Calculated properties

* RaTc2P2 (space group I4/mmm): r²SCAN ⟨V_Bader⟩(Ra) 29.2 Å³, ⟨V_Bader⟩(Tc) 17.0 Å³, ⟨V_Bader⟩(P) 21.3 Å³
* Ag2Sn (space group I4/mmm): r²SCAN ⟨V_Bader⟩(Ag) 19.1 Å³, ⟨V_Bader⟩(Sn) 21.6 Å³
* Ni2HfSn (space group P6_3/mmc): r²SCAN ⟨V_Bader⟩(Ni) 14.7 Å³, ⟨V_Bader⟩(Hf) 13.8 Å³, ⟨V_Bader⟩(Sn) 19.2 Å³
* Fe3Ir3Si2 (space group R3m): r²SCAN ⟨V_Bader⟩(Fe) 9.7 Å³, ⟨V_Bader⟩(Ir) 17.6 Å³, ⟨V_Bader⟩(Si) 10.1 Å³
* CoGe2 (space group C2/m): r²SCAN ⟨V_Bader⟩(Co) 11.9 Å³, ⟨V_Bader⟩(Ge) 15.4 Å³
* wurtzite InBi: r²SCAN+rVV10 ⟨V_Bader⟩(In) 30.4 Å³, ⟨V_Bader⟩(Bi) 45.3 Å³
* KMgInAs2 (space group C2/m): r²SCAN+rVV10 ⟨V_Bader⟩(K) 24.3 Å³, ⟨V_Bader⟩(Mg) 6.7 Å³, ⟨V_Bader⟩(In) 25.0 Å³, ⟨V_Bader⟩(As) 43.7 Å³
* RhPd2Be3 (space group P4/mmm): r²SCAN ⟨V_Bader⟩(Rh) 20.4 Å³, ⟨V_Bader⟩(Pd) 19.1 Å³, ⟨V_Bader⟩(Be) 2.3 Å³
* CaLaRhGa (space group Amm2): r²SCAN ⟨V_Bader⟩(Ca) 15.4 Å³, ⟨V_Bader⟩(La) 25.1 Å³, ⟨V_Bader⟩(Rh) 29.9 Å³, ⟨V_Bader⟩(Ga) 29.1 Å³
* ordered Sb2Se2.625S0.375 (space group P-1): r²SCAN+rVV10 ⟨V_Bader⟩(Sb) 23.9 Å³, ⟨V_Bader⟩(Se) 30.4 Å³, ⟨V_Bader⟩(S) 27.4 Å³
* Sr2In2Bi2P (space group C2/m): r²SCAN+rVV10 ⟨V_Bader⟩(Sr) 21.5 Å³, ⟨V_Bader⟩(In) 26.5 Å³, ⟨V_Bader⟩(Bi) 42.5 Å³, ⟨V_Bader⟩(P) 33.0 Å³
* Cs (space group Cmcm): r²SCAN ⟨V_Bader⟩(Cs) 124.5 Å³